Computed values

* RuPtNi2Al4 (space group P4mm): SevenNet-l3i5 (machine-learned potential) VRH shear modulus G 44.59 GPa, Hill-averaged Young's modulus 123.2 GPa, stiffness matrix element C11 215.9 GPa, stiffness matrix element C12 158.4 GPa, stiffness matrix element C13 150.9 GPa, stiffness matrix element C33 208.4 GPa
* AgInS2 (space group Pmn2_1), (100) surface plane, thickness t = 8.2 Å: PBEsol surface energy 0.30 J/m²
* A15 Ti3Pt, vanadium-on-platinum substitution, substitution level 1/8: PBEsol substitution energy 3.25 eV
* NiAl2O4 (space group I4_1/amd), C_Ni, substitution level 1/4: PBEsol substitution energy 3.90 eV
* ScAgSn2Se4 (space group P2/m), Mn substituting for Ag, 1 in 4: r²SCAN (remark: doubtful: the moment doesn't fit the electron count, so bands are partly filled on this k-mesh) total magnetic moment per cell 5.028 Bohr magnetons, highest spin magnetic moment among all atomic sites 4.510 Bohr magnetons
* Cd3S2Te (space group P3m1), neutral Cd vacancy (next to 4 S), 24-atom cell: r²SCAN average outward relaxation of the first-neighbor shell around the defect -0.036 angstrom, largest displacement magnitude among host-lattice atoms 0.174 angstrom
* PdAu2Zn5 (space group C2/m): optB88-vdW density of states within about 0.4 eV of the Fermi energy 0.234 states/eV per atom
* Cs2NaTiBr6, film, in (110) orientation,, about 8 Å thick, with chlorine in place of the outermost bromine: HSE06 magnetic moment 0.10 μ_B/atom
* YAlGeO5 (space group Pbam), Mg_Al, substitution level 1/4: PBEsol total magnetic moment per cell 0.977 Bohr magnetons, highest spin magnetic moment among all atomic sites 0.295 Bohr magnetons
* Co4ZnSi3 (space group R3): PBEsol density of states within about 0.4 eV of the Fermi energy 0.683 states/eV per atom, spin polarization around the Fermi energy -24.70 %, highest spin magnetic moment among all atomic sites 0.468 Bohr magnetons
* In7GaP4As4 (space group Pmm2): HSE06 computed largest energy gap near the Fermi level 0.899 eV, computed occupied-unoccupied gap 0.899 eV
* CuInGeO4 (space group Cc), Ga_Ge, substitution level 1/4: HSE06 computed largest energy gap near the Fermi level 0.217 eV, computed occupied-unoccupied gap 0.167 eV, total magnetic moment per cell 1 Bohr magnetons, highest spin magnetic moment among all atomic sites 0.596 Bohr magnetons
* MnPt2Zn8 (space group Immm), (010) surface plane, thickness t = 3.5 Å: HSE06 (remark: not the ground state; doubtful: it includes the strain energy of another functional's geometry) surface energy 0.85 J/m²
* MgPt5Ag2 (space group I4/mmm), (100) surface plane, thickness t = 9.8 Å: HSE06 computed band gap Eg 0.00 eV
* MgSc6SnN8 (space group P-42m), S_N (next to 1 Mg and 3 Sc), substitution level 1/16: MACE-MPA-0 (machine-learned potential) substitution energy 0.24 eV
* Sr2FeAs2O6 (space group C2/m), neutral Sr vacancy, 33-atom cell: HSE06 total magnetic moment per cell 14 Bohr magnetons, highest spin magnetic moment among all atomic sites 4.158 Bohr magnetons